DFT results

RPBE//rev-vdW-DF2 predicts that breakdown of CNH already adsorbed on Co/Si-terminated CoSi2(110) into NH* and adsorbed C has an activation energy from the adsorbed reactant of 1.45 eV.
r2SCAN on rescaled PBEsol geometries predicts that a substrate-free layer, 1.27 nm thick, parallel to the (100) plane of AlCo [#221] (atomic layers: 9, termination: Al on both faces) (remark: not checked against measurements) has an excess energy with respect to bulk at 0 K with metallic aluminum as the reference for surplus atoms of 0.146 eV per atom and an excess energy per unit nominal surface area at 0 K with metallic aluminum as the reference for surplus atoms of 1.32 J m-2.
PBEsol ΔSCF on r2SCAN+rVV10 geometries gives a C atom (in C2H6N; bonded to 3 H and N; one of 2 alike) of the adsorbed product of the step HfCp(NMe2)3 → Hf(C5H5)(NMe2)2* + NMe2* on clean (100) surface of TiN (surface coverage 0.86 nm⁻²) (remark: its lab check passed, but had no case like this; the program warned about the relaxation's electronic state; the product may have lower forms; the hole is probably overscreened in this small cell) a C 1s binding energy (referenced to the Fermi level, calibrated to one measured line) of 286.06 eV.
r2SCAN + Boltzmann transport with a constant mean free path predicts that Pd2Tl [Pnma] (r2SCAN structure, axes b < a < c) (remark: this method missed its lab check; the bands' parts of the mean Hall coefficient nearly cancel, so unequal scattering could change even its sign; so anisotropic that a polycrystal's value can lie far from the mean) has a Hall carrier concentration n_H at 295 K (from the magnitude of the mean R_H) of 6.81 ×10²² cm⁻³ and a μ_H(295 K) per nm of mean free path of 0.631 cm2/V·s.
HSE06-D3(BJ)//r2SCAN+rVV10 gives the reaction Zn* + 2 F* + Ga(NMe2)3(g) → Zn vacancy + ZnF(NMe2)(g) + GaF(NMe2)2(g) at a top Zn atom (originally bonded to 5 F) on ZnF2 (110) surface (cell area 1.65 nm²) (remark: r2SCAN+rVV10 missed its lab check on which materials etch) an overall ΔE per removed atom of 3.45 eV.
HSE06 hybrid DFT gives one N atom replacing one O atom in amorphous In-Zn oxide (In:Zn atomic ratio 1:5) (substitution at O sites coordinated to 2 In and 2 Zn, mean of 3 sites) (remark: a learned potential made the glass; not checked against measurements, and a related check on crystals missed; the RPA puts such levels lower in energy) a (−/+) charge transition level below the CBM of 0.60 eV.
r2SCAN+rVV10 predicts that an isolated slab of 3 cation layers cleaved from bulk brookite TiO2 parallel to (111) (orientation given in the axes of a 9.2 × 5.4 × 5.1 Å cell, both faces clean) (remark: not checked against measurements; these methods wrongly put other TiO2 phases below rutile) has an E − E_bulk(rutile, P42/mnm) of 444.4 meV per cation and an energy of the parent bulk crystal relative to bulk rutile (P42/mnm) of -15.8 meV per cation.
PBEsol on r2SCAN+rVV10 geometries gives RP Sr3Zr2O7 ((001) film at +2% biaxial strain, space group Cmc21, the ideal Ruddlesden-Popper cell's axes a ≤ b) (remark: not checked against measurements) a mean Born dynamical charge of oxygen in the a direction of -2.68 e, an average Born dynamical charge of O along b of -2.68 e and an average dynamical effective charge of oxygen in the c direction of -2.65 e.
ωB97M-V//PBE0-D3(BJ) predicts that the gas-phase reaction SiCl2(OH2) → SiCl2 + H2O (remark: not checked against measurements) has a bond dissociation energy at 298 K (as an enthalpy) of 48.2 kJ mol⁻¹, a reaction free energy at 298 K and 1 bar of 9 kJ mol⁻¹, a reaction free energy at 500 K and 1 bar of -18 kJ mol⁻¹ and a reaction free energy at 700 K and 1 bar of -43 kJ mol⁻¹.
PBEsol on r2SCAN+rVV10 geometries predicts that a free-standing (001) film of 6 cation layers cut from polar orthorhombic (Pca21) HfO2 (polar axis c, 1×2 cell, with 2 × (OH⁻ added on the positive face and H⁺ added on the negative face), doped with 1 Ta for Hf and 1 N for O per 52 Å² cell, dopants in the middle layers) (remark: not checked against measurements) has a solution energy (taking up monoclinic TaON and giving off monoclinic HfO2) of 0.518 eV per Ta.
r2SCAN + Landauer transport gives Si substituting for Ni at the (110) twin boundary in MnP-type NiSi (2.94 solute atoms per nm²) (remark: this method missed its lab check on pure metals' clean boundaries; may not be converged) an additional specific resistance due to the solute of 0.14 fΩ m², an areal resistance of 1.31 fΩ m², an average electron reflection coefficient of 44.1 % and an area-normalised Landauer conductance, G/A of 0.3380 ×10¹⁵ S/m².
RPBE + harmonic transition-state theory on rescaled r2SCAN geometries and vibrations predicts that N migration by the interstitial mechanism in RhSi [Pnma] (in the fastest direction, along [010], under 1 bar of N2, as if the solution stayed dilute and no compound formed) (remark: not checked against measurements) has a log₁₀[Φ/(atoms m⁻¹ s⁻¹)] at 100 °C of -25.5, a log₁₀[Φ/(atoms m⁻¹ s⁻¹)] at 400 °C of -6.3 and a log₁₀[Φ/(atoms m⁻¹ s⁻¹)] at 800 °C of 2.7.
ωB97M-V//r2SCAN+rVV10 predicts that CrCp2 adsorbed on hydroxylated α-Al2O3(0001), with 15.3 bridging OH per nm² (adsorbed as the whole molecule, 0.73 per square nanometre) (remark: not checked against measurements) has an adsorption energy E_ads (negative = exothermic) of -0.85 eV.
HSE06 on r2SCAN+rVV10 geometries gives a free-standing (010) slab of polar orthorhombic (Pca21) ZrO2 with 6 cation layers (polar axis along c, 1 HF adsorbed on each surface per 27 Å² cell) (remark: not checked against measurements; sensitive to the arrangement of H; the k-mesh can miss a band edge) an ionisation potential averaged over the two faces of 8.98 eV, a χ (mean of both faces) of 3.44 eV and a theoretical band-gap energy (counting any surface states) of 5.55 eV.
r2SCAN ΔSCF on r2SCAN+rVV10 geometries predicts that an N atom (in C6H18N3Ti; bonded to 2 C and Ti, and to Ga of the surface) of the adsorbed product of the step O-H* + Ti(NMe2)4 → O-Ti(NMe2)3* + HNMe2 on amorphous InGaZnO4 with 6.9 OH per nm² (coverage 0.86 per nm²) (remark: not checked against measurements; one small patch, and a learned potential made the glass; the surface is metastable, as it has a lower form; the product may have lower forms) has a shift in nitrogen 1s binding energy from that of nitrogen bonded to 2 C and Ti in gaseous tetrakis(dimethylamino)titanium of 0.53 eV, an initial-state part of the N 1s shift (relative to N bonded to 2 C and Ti in gaseous Ti(NMe2)4) of 1.35 eV and a final-state (screening) part of the N 1s shift (relative to N bonded to 2 C and Ti in gaseous Ti(NMe2)4) of -0.82 eV.
rev-vdW-DF2 predicts that AlClI2* on Al/Rh-terminated RhAl(110) (remark: a pose with a barely broken bond is lower; some starts fell apart, so it may be short-lived) has a vibrational zero-point energy change accompanying adsorption of 0.01 eV, a net adsorbate charge (Bader partitioning of the electron density) of 0.21 e, a ΔWF on adsorption, 1.01 nm² per adsorbate of 0.14 eV and a maximum harmonic vibrational wavenumber of the adsorbate of 485 cm⁻¹.
harmonic transition-state theory on r2SCAN+rVV10//rev-vdW-DF2 gives Ru(cyclo-CCHCHCHCH)* → Ru* + cyclo-CCHCHCHCH* on Ru(10-11) (remark: the same calculation in rev-vdW-DF2 missed its lab check on barriers) a base-10 logarithm of the forward reaction rate constant in s⁻¹ at 200 °C of 5.6, a base-10 logarithm of the forward reaction rate constant in s⁻¹ at 300 °C of 7.0, a base-10 logarithm of the forward reaction rate constant in s⁻¹ at 400 °C of 7.9 and a base-10 logarithm of the per-site reverse rate constant in s⁻¹ at 300 °C and unit coverages of 6.7.
r2SCAN on r2SCAN+rVV10 geometries gives a Ta atom (bonded to 5 Cl, and to O of the surface) of intact adsorbed TaCl5 on α-cristobalite SiO2(101) with 2.4 OSiMe3 and 2.4 OH per nm² (coverage 0.61 per nm²) (remark: one of several forms of this termination; less sure, as electrons probably drifted into a level that the hole pulls down) a Bader atomic charge q(Ta) in the core-hole final state, hole charge counted of 2.25 e and an adsorbate Bader electron gain in the core-hole state (overstates charge transfer) of 0.23.
ωB97M-V//ωB97X-D3(BJ) gives the gas-phase dissociation Hnacnac⁺ → nacnac + H⁺ (parent molecule: N,N'-dimethyl-2,4-pentanediimine (enamine), nacnac: the neutral radical of the N,N'-dimethyl-2,4-pentanediiminato ligand) (remark: not checked against measurements) a dissociation energy D_0 of 10.47 eV.
LAK + Boltzmann transport with a constant mean free path gives Bi3Sr4 [#220] (after r2SCAN structural relaxation) (remark: the same calculation in r2SCAN missed its lab check; without dispersion, so weakly bound layers or chains may lie too far apart) a Hall carrier concentration n_H at 295 K (from the magnitude of the mean R_H) of 0.385 ×10²² cm⁻³ and a μ_H(295 K) per nm of mean free path of 3.98 cm2/V·s.
HSE06 hybrid DFT gives the Mn(Si) defect in Si-I (charge 0, spin 3/2, about C3v symmetry, nucleus: Si with 4 Si at 2.35 to 2.37 Å, 3.84 Å from the atom with the most spin, mean of 6 alike) (remark: may be spin-contaminated) a spin density integrated over the atom's Voronoi cell of -0.019 electrons, a site-projected net spin of s character (PAW sphere) of 0.001 electrons, a l = 1 component of the spin population in the atom's PAW sphere of -0.006 electrons and a d contribution to the site's PAW-sphere spin magnetisation of -0.002 electrons.
B2GP-PLYP-D3(BJ)//ωB97X-D3(BJ) gives dissociative electron attachment to gas-phase TaCl(OH) yielding Ta(OH)⁻ + Cl (remark: not checked against measurements; a ground state's spin is unsure) an E_th (thermochemical, 0 K) of 4.81 eV.
DFT-LDA gives wurtzite AlN with Sc on 25% of the cation sites ((0001) film at +1% biaxial strain, one quasi-random Al36Sc12N48 cell, single domain) (remark: not checked against measurements) an e33 piezoelectric coefficient of 2.87 C m⁻², an e31 piezoelectric coefficient of -0.77 C m⁻², an e15 piezoelectric coefficient of -0.22 C m⁻² and an e31,f of -2.68 C m⁻².
HISS gives an interstitial O2 molecule in amorphous In-Ga-Zn oxide (In:Ga:Zn = 3:1:1) (at a site beside a void where it rests at charge 0 as a triplet O2 molecule, with O bonded to no metal, and O bonded to no metal) (remark: a learned potential made the glass; not checked against measurements, and a related check on crystals missed; one site in one model; includes a lasting rearrangement of the glass) a (2−/0) charge transition level below the CBM of 0.81 eV, a (−/0) charge transition level below the CBM of 0.79 eV and a (2−/−) charge transition level below the CBM of 0.84 eV.
DD-PBE0 on HSE06 geometries predicts that Cl on C's site in 4H-SiC [P63mc] (4H polytype, charge 0, spin 1/2, on the hexagonal site of C, about Cs symmetry, nucleus: Si with 4 C at 1.89 to 1.90 Å and 1 Si at 2.64 Å, 2.64 Å from the atom with the most spin) (remark: the isotropic part lacks core polarization) has a ²⁹Si isotropic hf coupling (A_xx + A_yy + A_zz)/3 of -25.4 MHz and an axial component b of the ²⁹Si hyperfine tensor (A∥ = a + 2b) of -1.16 MHz.
PBE0-D3(BJ) on r2SCAN+rVV10 geometries predicts that the reaction Si-O + HF → Si-F + H-O of one molecule with one Si-O bond in Si30B8O72 glass (a borosilicate with cation ratio B:Si = 4:15) (attack at Si 4-fold coordinated by O, leaving O linked to 1 B and 1 Si with a 137° bond angle, one 1.63 Å bond chosen for low product energy) (remark: the same calculation in r2SCAN+rVV10 missed its lab check on reaction energies; the glass is a bond-switching model) has a reaction energy relative to the gas-phase molecule and the pristine glass (negative = exothermic) of -0.93 eV.
LAK on r2SCAN geometries gives an O atom (neighbours Ga at 1.86 Å (which has 4 O), Zn at 1.99 Å (3 O), Zn at 2.00 Å (4 O), Zn at 2.03 Å (3 O); 2.91 Å from the defect) at an O vacancy (charge +1; the missing O was bonded to 4 Zn; nearest metals Zn at 1.8 Å, Zn at 2.2 Å, Zn at 2.2 Å, Zn at 2.5 Å and Zn at 3.3 Å) in a-GaZnO (Ga:Zn = 1:2) (remark: a learned potential made the glass; it may ionize in a larger cell; this form is never the stable one in HSE06) a spin-up minus spin-down s-electron count in the atomic PAW sphere of 0.014 electrons and a p contribution to the atom's net spin in its projector augmented-wave (PAW) sphere of 0.040 electrons.
B2GP-PLYP-D3(BJ)//ωB97X-D3(BJ) predicts that the gas-phase dissociative electron attachment e⁻ + MePO3H2 → CH3P(O)OH + OH⁻ (parent molecule: methylphosphonic acid) (remark: not checked against measurements) has an E_th (thermochemical, 0 K) of 3.30 eV.
LC-ωPBE-D3(BJ)/SMD//B3LYP-D4 gives the reaction in which H2PO4⁻ helps water split the Si–N bond of the silicon nitride model fragment Si(NHSiH3)2(OH)-NHSiH3 in an aqueous medium (3 additional explicit water molecules, 1 M etchant, associative mechanism) (remark: this method missed its lab check; in ωB97M-V/SMD it lies below a neighboring minimum, so is no barrier from that side) a G_rel of the 3rd TS (Si-N bond-breaking step, T = 25 °C, zero at isolated reactants) of 35.7 kJ mol⁻¹.
HSE06 on r2SCAN+rVV10 geometries gives polar orthorhombic (Pca21) HfO2 with Zr on 50% of the cation sites (zero stress, single Hf16Zr16O64 SQS, homogeneous polarization switching via Pbcm, O ions crossing the cation planes) a theoretical band-gap energy (at the transition state) of 5.67 eV.
HSE06-D3(BJ)//r2SCAN+rVV10 gives the reaction Sc(OCH3)2* + F* → Sc vacancy + ScF(OCH3)2(g) at a top Sc atom (originally bonded to 5 F) on ScF3(100) at its fivefold site (1.62 nm² cell) (remark: not checked against measurements; the vacancy's form may be peculiar to r2SCAN+rVV10) an E_des(etch product) of 5.82 eV.
DD-PBE0 gives an interstitial O2 molecule in amorphous Ga-Zn oxide (Ga:Zn = 1:5) (at a site beside a void where it rests at charge 0 as a triplet O2 molecule, with O bonded to no metal, and O bonded to Zn at 2.47 Å) (remark: a learned potential made the glass; not checked against measurements, and a related check on crystals missed; one site in one model; includes a lasting rearrangement of the glass) a (2−/0) charge transition level below the CBM of 1.50 eV and a (2−/−) charge transition level below the CBM of 1.57 eV.